At the r²SCAN level, Ca2Au7Zn intermetallic (space group P-4m2) shows an energy of formation of -0.5 eV per atom. According to HSE06, the lithium barium neptunium fluoride Li2BaNpF8 (space group C2) has a calculated least direct gap of 4.05 eV. At the r²SCAN level, MgZrIrPd intermetallic (space group F-43m) shows an energy of formation of -0.8 eV per atom. According to r²SCAN, the sodium platinum rhodium oxide Na3PtRh3O8 (space group R-3m) has an energy above hull of 15 meV/atom, a cohesive energy of 4.42 eV/atom, a density of 6.70 g/cm³ and a formation energy with spin-orbit coupling of -1.227 eV/atom.